1. SrCa2Pd2 in P4/mbm: DFT (r2SCAN) reflectivity at 450 nm 45 %, reflectivity at 550 nm 50 %, reflectivity at 633 nm 58 %, reflectivity at 650 nm 60 %
2. La2Pd6BSb in R-3m: DFT (r2SCAN) reflectivity at 450 nm 40 %, reflectivity at 550 nm 48 %, reflectivity at 633 nm 49 %, reflectivity at 650 nm 49 %
3. L10 MnPd in P4/mmm: DFT (r2SCAN) reflectivity at 450 nm 68 %, reflectivity at 550 nm 67 %, reflectivity at 633 nm 61 %, reflectivity at 650 nm 61 %
4. PdPt2B2 in Cc: DFT (r2SCAN) reflectivity at 450 nm 48 %, reflectivity at 550 nm 51 %, reflectivity at 633 nm 49 %, reflectivity at 650 nm 49 %
5. Ta2CuAu in P4mm: DFT (r2SCAN) reflectivity at 450 nm 57 %, reflectivity at 550 nm 59 %, reflectivity at 633 nm 59 %, reflectivity at 650 nm 59 %
6. ScZn11 in I4_1/amd: DFT (r2SCAN) reflectivity at 450 nm 69 %, reflectivity at 550 nm 68 %, reflectivity at 633 nm 66 %, reflectivity at 650 nm 65 %
7. Ba2GaBi5 in I4mm: r²SCAN+rVV10 reflectivity at 450 nm 58 %, reflectivity at 550 nm 57 %, reflectivity at 633 nm 58 %, reflectivity at 650 nm 58 %
8. KPtF6 in R-3: DFT (r2SCAN) reflectivity at 450 nm 10 %, reflectivity at 550 nm 15 %, reflectivity at 633 nm 12 %, reflectivity at 650 nm 11 %
9. Y2PtAu3 in Pmm2: DFT (r2SCAN) reflectivity at 450 nm 37 %, reflectivity at 550 nm 40 %, reflectivity at 633 nm 58 %, reflectivity at 650 nm 60 %
10. C14 YOs2 in P6_3/mmc: DFT (r2SCAN) reflectivity at 450 nm 58 %, reflectivity at 550 nm 62 %, reflectivity at 633 nm 64 %, reflectivity at 650 nm 64 %
11. Ba2MgGa4Ge3 in P-4m2: DFT (r2SCAN) reflectivity at 450 nm 59 %, reflectivity at 550 nm 56 %, reflectivity at 633 nm 57 %, reflectivity at 650 nm 58 %
12. Np2Sb in P6_3/mmc: DFT (r2SCAN) reflectivity at 450 nm 50 %, reflectivity at 550 nm 53 %, reflectivity at 633 nm 53 %, reflectivity at 650 nm 53 %
13. Hf3Rh2Ir in P-3m1: DFT (r2SCAN) reflectivity at 450 nm 32 %, reflectivity at 550 nm 34 %, reflectivity at 633 nm 56 %, reflectivity at 650 nm 59 %
14. Pt7CuBi2Sb2 in I4/mmm: DFT (r2SCAN) reflectivity at 450 nm 58 %, reflectivity at 550 nm 63 %, reflectivity at 633 nm 67 %, reflectivity at 650 nm 67 %
15. La3Ga4Cl in I4/mcm: DFT (r2SCAN) reflectivity at 450 nm 51 %, reflectivity at 550 nm 51 %, reflectivity at 633 nm 51 %, reflectivity at 650 nm 51 %
16. ScZr4Ni5Sn5 in R3m: DFT (r2SCAN) reflectivity at 450 nm 49 %, reflectivity at 550 nm 45 %, reflectivity at 633 nm 48 %, reflectivity at 650 nm 49 %
17. V4AuC3 in P6_3/mmc: DFT (r2SCAN) reflectivity at 450 nm 51 %, reflectivity at 550 nm 57 %, reflectivity at 633 nm 62 %, reflectivity at 650 nm 64 %
18. HfRuIrGa in F-43m: DFT (r2SCAN) reflectivity at 450 nm 41 %, reflectivity at 550 nm 52 %, reflectivity at 633 nm 53 %, reflectivity at 650 nm 53 %
19. Ti4Ir7Si6 in Im-3m: DFT (r2SCAN) reflectivity at 450 nm 51 %, reflectivity at 550 nm 51 %, reflectivity at 633 nm 55 %, reflectivity at 650 nm 54 %
20. HfRh5In4 in P4/mmm: DFT (r2SCAN) reflectivity at 450 nm 42 %, reflectivity at 550 nm 45 %, reflectivity at 633 nm 48 %, reflectivity at 650 nm 47 %
21. Pt6Ga8Al in R-3: DFT (r2SCAN) reflectivity at 450 nm 51 %, reflectivity at 550 nm 47 %, reflectivity at 633 nm 46 %, reflectivity at 650 nm 45 %
22. LaPtGa in P6_3/mmc: DFT (r2SCAN) reflectivity at 450 nm 33 %, reflectivity at 550 nm 43 %, reflectivity at 633 nm 60 %, reflectivity at 650 nm 62 %
23. SrSn6Bi2 in C2/m: r²SCAN+rVV10 reflectivity at 450 nm 68 %, reflectivity at 550 nm 67 %, reflectivity at 633 nm 69 %, reflectivity at 650 nm 69 %
24. Ca2Mg5P3N2 in I4/mmm: DFT (r2SCAN) reflectivity at 450 nm 24 %, reflectivity at 550 nm 18 %, reflectivity at 633 nm 13 %, reflectivity at 650 nm 12 %
25. MgTi4GaN2 in P-6m2: DFT (r2SCAN) reflectivity at 450 nm 47 %, reflectivity at 550 nm 51 %, reflectivity at 633 nm 50 %, reflectivity at 650 nm 50 %
26. Ba2SrIn3 in Cmmm: DFT (r2SCAN) reflectivity at 450 nm 63 %, reflectivity at 550 nm 63 %, reflectivity at 633 nm 60 %, reflectivity at 650 nm 59 %
27. TiAgAuZn in F-43m: DFT (r2SCAN) reflectivity at 450 nm 47 %, reflectivity at 550 nm 39 %, reflectivity at 633 nm 43 %, reflectivity at 650 nm 46 %
28. RhPtZn3Sn2 in P6_3/mmc: DFT (r2SCAN) reflectivity at 450 nm 50 %, reflectivity at 550 nm 48 %, reflectivity at 633 nm 52 %, reflectivity at 650 nm 52 %
29. Sc6BiAs3P2 in C2/m: DFT (r2SCAN) reflectivity at 450 nm 42 %, reflectivity at 550 nm 42 %, reflectivity at 633 nm 42 %, reflectivity at 650 nm 42 %
30. BaAg2Sn in R-3m: DFT (r2SCAN) reflectivity at 450 nm 43 %, reflectivity at 550 nm 52 %, reflectivity at 633 nm 62 %, reflectivity at 650 nm 62 %
31. Rh2SbTe in P-6m2: DFT (r2SCAN) reflectivity at 450 nm 43 %, reflectivity at 550 nm 51 %, reflectivity at 633 nm 56 %, reflectivity at 650 nm 58 %
32. MgRh3Zn4 in P4/mmm: DFT (r2SCAN) reflectivity at 450 nm 51 %, reflectivity at 550 nm 57 %, reflectivity at 633 nm 61 %, reflectivity at 650 nm 60 %